Computed values

At the r²SCAN with HSE06 band edges level, an Au₂Ga/BeTe(001) stack (remark: this method failed its lab check) shows an n-type SBH of 1.69 eV and a p-type SBH of 0.72 eV.
According to r²SCAN+rVV10 with HSE06 band edges, Pm-3m YMg(100) on P21/c HfO2(10-1) (remark: this method failed a lab check: a barrier's change between two metals on one substrate) has an n-type SBH of 1.06 eV and a p-type SBH of 4.60 eV.
According to r²SCAN+rVV10 with HSE06 band edges, α-Ti₃AlC₂(0001) on zircon-type GdVO₄(110) (remark: this method failed a lab check: a barrier's change between two metals on one substrate; 4f levels left out) has an n-type SBH of 0.55 eV and a p-type SBH of 3.91 eV.
According to r²SCAN+rVV10 with HSE06 band edges, Ni(111) in contact with WO₃(001) (monoclinic tungsten trioxide structure) has an n-type SBH of 0.21 eV.
At the r²SCAN with HSE06 band edges level, a V₃Si/Si(001) stack, with interfacial Zr (remark: this method failed its lab check) shows an n-type SBH of 0.38 eV and a p-type SBH of 0.74 eV.
According to r²SCAN+rVV10 with HSE06 band edges, R-3m PdCoO2(01-12) on R-3m CuRhO2(10-11) (remark: this method failed a lab check: a barrier's change between two metals on one substrate) has an n-type SBH of 1.29 eV and a p-type SBH of 1.00 eV.
According to r²SCAN+rVV10 with HSE06 band edges, Cu(111) in contact with Zr-terminated CaZrO₃(010) (orthorhombic perovskite structure) has an n-type SBH of 2.21 eV.
According to r²SCAN with HSE06 band edges, an AuCu₃/InGaP₂(001) stack (remark: this method failed its lab check) has an n-type SBH of 1.03 eV and a p-type SBH of 0.70 eV.
At the r²SCAN with hybrid band edges level, a film of a-Ba₀.₉Hf₀.₁O₁.₁ on InAlAs₂ (remark: a learned potential made the glass; this method failed its lab check) shows a conduction band discontinuity (barrier for electrons) of 1.014 eV and a valence band discontinuity (barrier for holes) of 1.727 eV.
At the r²SCAN+rVV10 with HSE06 band edges level, B2 HoRh(110) on rhombohedral KErS₂(101̄4) (remark: this method failed a lab check: a barrier's change between two metals on one substrate; 4f levels left out) shows an n-type SBH of 0.22 eV and a p-type SBH of 2.98 eV.
At the r²SCAN with HSE06 band edges level, a ScGa₂/4H-SiC(0001) stack (remark: this method failed its lab check) shows an n-type SBH of 1.34 eV and a p-type SBH of 1.80 eV.
At the r²SCAN+rVV10 with HSE06 band edges level, Pnma Nb2C(100) on P42/nmc ZrO2(001) (remark: this method failed a lab check: a barrier's change between two metals on one substrate) shows an n-type SBH of 1.10 eV and a p-type SBH of 4.60 eV.
At the r²SCAN with HSE06 band edges level, WNi4 on GaN(000-1) (remark: this method failed its lab check) shows an n-type SBH of 1.13 eV and a p-type SBH of 2.02 eV.
At the r²SCAN with HSE06 band edges level, a Ta₅Si₃/Si(001) stack, with interfacial Se (remark: this method failed its lab check) shows an n-type SBH of 0.37 eV and a p-type SBH of 0.75 eV.
According to r²SCAN with HSE06 band edges, a Li/AlSb(110) stack (remark: this method failed a lab check: a barrier's change between two contacts on one III–V crystal; this method failed a lab check: a barrier's change between two nitrides or other such compounds on Si or Ge) has an n-type SBH of 0.22 eV and a p-type SBH of 1.35 eV.
According to r²SCAN with HSE06 band edges, PdZn on 6H-SiC(000-1) (remark: this method failed its lab check) has an n-type SBH of 0.93 eV and a p-type SBH of 1.98 eV.